Calculated properties

r²SCAN+rVV10 predicts that KCaNpCl6 (#163) has a total magnetic moment per atom of 0.00 μ_B/atom.
r2SCAN gives CaGdCuS3 (#63) a total magnetic moment per atom of 0.00 μ_B/atom.